Simulation summary

r²SCAN gives Sc2Te (space group P4/nmm, No. 129) an average volume per atom of 22.8 Å³/atom. HSE gives AlSb(BO3)2 (space group C2) an average volume per atom of 13.6 Å³/atom. r2SCAN+rVV10 predicts that Rh2CuSb (space group Fm-3m, No. 225) has an average volume per atom of 14.5 Å³/atom. r2SCAN+U predicts that NaCuZr2F11 (space group P-1, No. 2) has an average volume per atom of 14.0 Å³/atom. r²SCAN predicts that Co16Si15P (space group Fm-3m, No. 225) has an average volume per atom of 10.6 Å³/atom. r²SCAN gives TmY3Bi8Ta4O28 (space group P2/m, No. 10) an average volume per atom of 14.5 Å³/atom. r2SCANh gives Mg18Zn8TiO27 (space group R-3m) an average volume per atom of 9.4 Å³/atom. r²SCAN predicts that Ca3Pd2AsP2 (space group Cmcm, No. 63) has an average volume per atom of 20.7 Å³/atom. r2SCAN+rVV10 predicts that Zr4GeTe5 (space group C2/m, No. 12) has an average volume per atom of 27.5 Å³/atom. r²SCAN gives Mn3Ni9Ga4 (space group P4/mmm, No. 123) an average volume per atom of 11.8 Å³/atom. r²SCAN gives MnGaGe (space group Immm, No. 71) an average volume per atom of 16.4 Å³/atom. r²SCAN gives LiAg7 (space group P4/mmm, No. 123) an average volume per atom of 16.9 Å³/atom.